Simulation summary

| formula | space group | case | functional | IP [eV] | measured |
|---|---|---|---|---|---|
| Be2CdZnTe3Se | Cm | (010) surface, 10.3 Å film | HSE06@PBE | 5.92 | - |
| brookite TiO2 | Pbca | (010) surface, 13.8 Å film | PBE+U | 7.66 | TiO2 (phase not stated): ionisation energy 7.3 eV |
| rhombohedral bismuth telluride | - | sheet, layer number N = 1 | HSE06@PBE | 5.64 | Bi2Te3 (R-3m): ionisation energy 5.3 eV (photoemission threshold) |
| MgZn2Se3 | Imm2 | (010)-oriented surface, 6.1 Å thin film | TPSS | 6.14 | - |